## Co3GaGe2 (P6/mmm)
DFT-r2SCAN results
net magnetization: 0.00 Bohr magnetons per atom

## VMn3Ir12 (P4/mmm)
DFT-r2SCAN results
saturation magnetisation μ_0M_s: 0.15 T
spin polarization at the Fermi level: 17 %

## Ag3VF8 (C222)
r2SCAN shifted to the HSE06 gap results
long-wavelength index of refraction: 3.32
high-frequency dielectric constant: 11.0
refractive index at a wavelength of 589 nm: 1.49
double refraction at long wavelengths: 2.741
birefringence at 589 nm: 0.546
threshold energy for direct absorption of 1 per micrometer: 0.39 eV

## BaScPt2Ga2 (P-3m1)
DFT-r2SCAN results
C11: 154 GPa
C12: 87.3 GPa
C13: 47.8 GPa
C33: 106 GPa
C44: 12.8 GPa
C14: -0.2 GPa

## C14H12Co3N2O12 (P-1)
r2SCAN+rVV10 results
shear modulus μ: 22.3 GPa
tensile modulus: 57.1 GPa
ν: 0.28
calculated density: 2.44 g/cm³
inverse volume compressibility: 37.8 GPa
universal anisotropy: 2.0

## Co6OF11 (Cm)
r2SCAN+U results
calculated band-gap energy: 1.57 eV

## La6Co2Ru (C2/m)
DFT-r2SCAN results
bare intraband plasma frequency ħω_p: 2.33 eV
minimum unscreened plasma energy over polarizations: 2.07 eV
lowest plasmon excitation energy: 10.83 eV
absorptance averaged over the solar spectrum in the opaque limit: 42 %
visible light transmittance of a 10 nm film: 18 %
hyperbolic bandwidth: 0.00 eV

## TlHg2InF8 (P-1)
DFT-r2SCAN results
average QTAIM atomic volume of Tl: 27.1 Å3
average QTAIM atomic volume of Hg: 20.1 Å3
average QTAIM atomic volume of In: 11.4 Å3
average QTAIM atomic volume of F: 14.6 Å3

## FrCe(SO4)2 (P-3)
r2SCAN+U results
electron effective mass in the ab plane: 29 m_e

## CoSbO2I (P21/m)
r2SCAN+U+rVV10 results
energy above hull (E_hull): 74 meV/atom
calculated density: 5.57 g/cm³
spin-orbit-corrected formation energy per atom: -1.027 eV/atom

## ErIrSi (Pnma)
DFT-r2SCAN results
ε_2^inter(0.5 eV): 29
ε_2^inter(0.75 eV): 21
ε_2^inter(1 eV): 22
ε_2^inter(1.25 eV): 22
ε_2^inter(1.5 eV): 20
ε_2^inter(2 eV): 12

## TiNb3Ga2C2 (P3m1)
DFT-r2SCAN results
4p orbital population per Ga atom (occupied states): 2.2
Ga 4p-band center vs. E_F (occupied states): -2.95 eV
2p orbital population per C atom (occupied states): 3.2
C 2p-band center vs. E_F (occupied states): -4.48 eV